{"formula": "SnPb2STe2", "sg": "P-3m1", "xc": "PET-OMat-S (machine-learned potential)", "volume [Å³/atom]": 31.7}
{"formula": "Br6 C6", "sg": "P2₁/c", "case": "(100) plane strained biaxially by -0.75%", "xc": "rVV10", "volume [Å³/atom]": 20.4}